DFT results

HoIr3Cu2 (space group P6/mmm), on the lattice of HoCo3Cu2 / PBEsol / spin polarisation near the Fermi level: -51.07 % / largest spin moment on one atom: 3.643 μB
hexagonal CaHgPH (space group P63mc) / PBEsol / hole mass (harmonic mean over directions): 0.388 m_e
NbSn (space group I4/mmm), +0.8% uniaxial strain along [001] / r²SCAN / mean transverse strain: -0.188 %
tetragonal CsTlTcFCl5 (space group P4mm) / SevenNet-l3i5 (machine-learned potential) / energy of formation: -1.4 eV per atom